First-principles data

Task: estimate the DFT-r2SCAN result for N10 Ti4 Zr5 in Cmc21.
Answer: magnetic moment 0.00 μB per atom

Q: What does DFT-r2SCAN give for Cs1 Ge3 Pt1 Rh3 in Cmme?
A: The theoretical band gap is 0.00 eV.

Q: What does r2SCAN+rVV10 give for Mg4 Sn11 Te16 in P4/mmm?
A: The density is 6.03 g/cm³, the energy above competing phases is 53 meV/atom, the cohesive energy is 3.17 eV/atom and the states at Fermi level is 0.27 per eV per atom.

Task: estimate the DFT-r2SCAN result for the (120) surface of La4SnBiON in Pmn21 (remark: on (120), N next to La, H to La and N).
Answer: barrier to splitting adsorbed NH3 in r2SCAN 0.69 eV and transition-state energy for splitting NH3 in r2SCAN -0.24 eV